{"compound": "In3AlSb4", "space_group": "Amm2", "method": "HSE06", "ΔH_f [eV/atom]": -0.23}
{"compound": "BaMgAl", "space_group": "No. 139", "system": "ε_[110] = +1%, uniaxial", "method": "PET-OMAD-S (machine-learned potential)", "frequency of the lowest Γ-point optical mode (negative values denote imaginary frequencies) [cm-1]": 64.13}
{"compound": "GaAl3As3Sb", "space_group": "R3m", "method": "optPBE-vdW", "m_e* [m₀]": 0.07}
{"compound": "Ti6IrBi", "space_group": "No. 200", "system": "+1.5% (001) biaxial strain", "method": "PBEsol", "remark": "without LO-TO splitting", "top zone-centre optical mode [cm-1]": 306}
{"compound": "GaSc3InN5", "space_group": "No. 44", "method": "PBEsol", "volume per atom [Å3/atom]": 11.1}
{"compound": "CaAl2PtPb", "space_group": "Fmm2", "method": "r²SCAN", "volume per atom [Å3/atom]": 21.8}
{"compound": "K2NaLiSe2", "space_group": "No. 115", "method": "PET-MAD-S 1.6 (machine-learned potential)", "volume per atom [Å3/atom]": 26.8}
{"compound": "D022 VPd3", "space_group": "No. 139", "method": "PBEsol", "remark": "without LO-TO splitting", "top zone-centre optical mode [cm-1]": 223}
{"compound": "Zn4S2SeTe", "space_group": "No. 8", "method": "PBEsol", "mean bond length between the Zn site and its 6 nearest neighbours [angstrom]": 2.867}
{"compound": "CaMg5As4", "space_group": "No. 164", "system": "-4.5% (10-10) biaxial strain", "method": "MACE-MPA-0 (machine-learned potential)", "remark": "without LO-TO splitting", "top zone-centre optical mode [cm-1]": 278}
{"compound": "NaGaP2Se3S3", "space_group": "No. 1", "method": "HSE06+D3", "theoretical density [g/cm3]": 3.502, "mean distance to the closest neighbouring atom [angstrom]": 2.205, "a [angstrom]": 6.246, "b lattice parameter [angstrom]": 6.280, "unit-cell parameter c [angstrom]": 7.026, "mean bond length between the Ga site and its 6 nearest neighbours [angstrom]": 2.565}
{"compound": "VSiGe", "space_group": "P3212", "method": "PBEsol+DMFT", "maximum dynamically screened moment of a d shell in the paramagnetic state [μ_B]": 0.265, "max. instantaneous d moment [μ_B]": 1.864, "quasiparticle mass renormalization": 1.253}